First-principles data

ZrNiGe2 in P4/nmm | MACE-MPA-0 (machine-learned potential) | softest optical mode frequency at q = 0 (negative if unstable): 93.77 1/cm
TaNbCSe2 in P3m1 | BEEF-vdW | softest optical mode frequency at q = 0 (negative if unstable): 101.9 1/cm
AlHf4AsN2 in P-6m2 | PBEsol | softest optical mode frequency at q = 0 (negative if unstable): 70.32 1/cm | phonon-induced electrical resistivity parallel to the basal plane at room temperature: 30.27 micro-ohm cm | ρph(300 K) along c: 42.52 micro-ohm cm | electron-phonon interaction constant lambda: 0.330 | conduction-electron mean free path at room temperature: 7.229 nm
lithium iodide in P-3m1, +0.5% axial strain in the [1-100] direction | rVV10 | softest optical mode frequency at q = 0 (negative if unstable): 45.39 1/cm